Simulation summary

compound  space group  system  functional  cell volume per atom [Å³ per atom]
Ca₂Au₂PSb  P3m1, trigonal  under 3 GPa  DFT-HSE06  22